Simulation summary

Calculations on monoclinic BeZnHg4TeSe5 (space group Cm) with SevenNet-0 (machine-learned potential) yield a V/N of 28 Å3/atom.
With HSE06, we obtain for 4H-ZnS (space group P6$_{3}$mc) (+2% uniaxial strain along [11-20], other dimensions held) a calculated lowest direct bandgap of 3.316 eV. Measurements on unstrained ZnS (4H, P63mc) find a band gap of 3.85 eV.
With PBEsol, we obtain for ordered Mg$_{0.8}$Zn$_{0.2}$S$_{0.8}$Se$_{0.2}$ (space group R3m) a harmonic mean of the directional hole effective masses of 0.428 mₑ.
With HISS, we obtain for ordered CdS$_{0.25}$Se$_{0.75}$ (space group Pm) a calculated band-gap energy of 2.1 eV.
Calculations on Na$_{2}$MoBr$_{6}$ (space group R-3) (-1.5% uniaxial strain along [11-20]) with r²SCAN+rVV10 yield a DOS near E$_{F}$ (about ±0.2 eV) of 0.352 states/eV per atom, a spin polarization around the Fermi energy of 100 %, a largest local magnetic moment (spin contribution) of 1.675 μB, a strain energy of 0.531 meV/atom and a uniaxial stress (tension positive) of -0.355 GPa.
With optB86b-vdW, we obtain for Y$_{2}$PtAl (space group Amm2) a DOS near E$_{F}$ (about ±0.4 eV) of 0.930 states/eV per atom.
Calculations on AuZnIn$_{2}$ (space group P6$_{3}$/mmc) with r²SCAN (remark: doubtful) yield a c-axis length of 10.59 Å.
Calculations on RbFeIrAs$_{2}$ (space group I-4m2) with LDA (remark: doubtful) yield a V/N of 20 Å3/atom.